DFT results

When GeInTe₂ (P4/mmm, #123) is calculated with r²SCAN, the density of states N(E) averaged over approximately EF ± 0.4 eV is 0.392 states/eV per atom and the energy relative to the ordered R3̄m structure is 11.17 meV atom⁻¹.
We ran r2SCAN+rVV10 on GeNiPtSi₃ (Pm, #6) and found that its density of states N(E) averaged over approximately EF ± 0.4 eV is 0.278 states/eV per atom.
We ran GGA-PBEsol on AgCuHgGeSe4 (Ama2) (+2.4% uniaxial strain along [100], other dimensions held) and found that its density of states N(E) averaged over approximately EF ± 0.4 eV is 0.425 states/eV per atom, its energy difference ΔE with respect to the unstrained lattice is 4.017 meV atom⁻¹ and its applied uniaxial stress (σ > 0 for tension) is 2.248 GPa.
When rock-salt LuBi (Fm-3m) is calculated with PBEsol+SOC, the density of states N(E) averaged over approximately EF ± 0.4 eV is 0.195 states/eV per atom.
When Hf₈PdRu₃ (P4/mmm, #123) is calculated with HSE, the density of states N(E) averaged over approximately EF ± 0.4 eV is 0.681 states/eV per atom.
When Hf₃N₆RuZr₂ (P3m1, #156) is calculated with HISS, the density of states N(E) averaged over approximately EF ± 0.4 eV is 0.210 states/eV per atom.
We ran HSE12s on GeIr₃Mn₂ (P6₃/mmc, #194) (remark: not the ground state) and found that its density of states N(E) averaged over approximately EF ± 0.4 eV is 0.408 states/eV per atom, its spin polarisation in the vicinity of the Fermi level is 17.23 % and its maximum spin magnetic moment on a single atom is 4.599 μB.
When Fe5Si7 (I4mm) (-1% biaxial strain in the (001) plane) is calculated with r²SCAN, the density of states N(E) averaged over approximately EF ± 0.4 eV is 0.501 states/eV per atom, the spin polarisation in the vicinity of the Fermi level is -58.95 % and the maximum spin magnetic moment on a single atom is 1.431 μB.
When S₆Se₂TiW₃ (R3̄m, #166) is calculated with WC, the density of states N(E) averaged over approximately EF ± 0.4 eV is 0.556 states/eV per atom.
We ran DFT-LDA on zinc diarsenide (Pa3̄, #205) and found that its density of states N(E) averaged over approximately EF ± 0.4 eV is 0.523 states/eV per atom.
When Sc2CoIn8 (P4/mmm) is calculated with GGA-PBEsol, the density of states N(E) averaged over approximately EF ± 0.4 eV is 0.444 states/eV per atom, the G_VRH is 32.75 GPa, the Young's modulus E in the Hill approximation is 85.64 GPa, the stiffness matrix element C11 is 127.9 GPa, the stiffness matrix element C12 is 46.65 GPa and the stiffness matrix element C13 is 48.55 GPa.
We ran GGA-PBEsol on CuAl2O4 (Fd-3m) (+1% uniaxial strain along [111]) and found that its density of states N(E) averaged over approximately EF ± 0.4 eV is 0.485 states/eV per atom, its spin polarisation in the vicinity of the Fermi level is -69.23 %, its maximum spin magnetic moment on a single atom is 0.634 μB, its energy difference ΔE with respect to the unstrained lattice is 0.534 meV atom⁻¹ and its applied uniaxial stress (σ > 0 for tension) is 2.077 GPa.
We ran HSE on Sn₃Y (P4/mmm, #123) and found that its density of states N(E) averaged over approximately EF ± 0.4 eV is 0.407 states/eV per atom.
When Mo₃SSe₇Ti (Pm, #6) is calculated with rev-vdW-DF2, the density of states N(E) averaged over approximately EF ± 0.4 eV is 0.412 states/eV per atom.
We ran EV93 on AgFe₂Ga₃ (P4/mmm, #123) (spin polarization neglected) and found that its density of states N(E) averaged over approximately EF ± 0.4 eV is 0.945 states/eV per atom.
We ran GGA-PBEsol on Hf₆PtSn (P3, #143) and found that its density of states N(E) averaged over approximately EF ± 0.4 eV is 0.825 states/eV per atom and its energy relative to the ordered Pm3̄ structure is -31.32 meV atom⁻¹.